Computed values

| Compound | Space group | Functional | Result |
|---|---|---|---|
| SnBS3 | P21/c | HSE06 | calculated band gap 2.4 eV |
| RbLiPaBr6 | P-31c | r2SCAN+rVV10 | band centre from the valence band top (filled shells, Br 4p) -3.35 eV |
| CsK4Cl5 | Immm | r2SCAN+rVV10 | electrons per atom (filled shells, Cs 5p) 6.0; band centre from the valence band top (filled shells, Cs 5p) -5.75 eV; electrons per atom (filled shells, K 3p) 6.0; band centre from the valence band top (filled shells, K 3p) -11.07 eV; electrons per atom (filled shells, Cl 3p) 5.8; band centre from the valence band top (filled shells, Cl 3p) -0.53 eV |
| monoclinic Fr3P2 | No. 15 | r2SCAN+rVV10 | states at the Fermi level per eV per atom of its element (P 3p) 0.92 |